Computed values

SrTiO3 in the cubic Pm-3m structure with 3.7% of the Ti atoms replaced by Hf (6.2×10²⁰ cm⁻³), periodic array of neutral dopants, at the undoped r2SCAN lattice, no spin-orbit coupling
functional: r²SCAN
remark: not checked against measurements; forms that distort the whole host were lower
number of free carriers each dopant contributes to the host bands: 0.00

cubic SrTiO3 (Pm-3m) with Si on 12.5% of the Ti sites (2.1×10²¹ cm⁻³), periodic array of neutral dopants, at the undoped r2SCAN lattice, no spin-orbit coupling
functional: r²SCAN
remark: not checked against measurements
number of free carriers each dopant contributes to the host bands: 0.00

2H-MoSe2 (P63/mmc) doped on the Se site to F/(F + Se) = 6.25% (2.0×10²¹ cm⁻³), bulk layered crystal, periodic array of neutral dopants, at the undoped r2SCAN+rVV10 lattice, site symmetry m, no spin-orbit coupling
functional: HSE06 on r2SCAN+rVV10 geometries
remark: not checked against measurements; another form is close in energy, and other methods may prefer it; one dopant per cell can't show mixed charge states
number of free carriers each dopant contributes to the host bands: 0.00

InP (F-43m) with F on 3.12% of the P sites (6.1×10²⁰ cm⁻³), periodic array of neutral dopants, at the undoped r2SCAN+rVV10 lattice, site symmetry mm2, no spin-orbit coupling
functional: HSE06 on r2SCAN geometries
remark: not checked against measurements; another form is close in energy, and other methods may prefer it; one dopant per cell can't show mixed charge states
number of free carriers each dopant contributes to the host bands: 0.00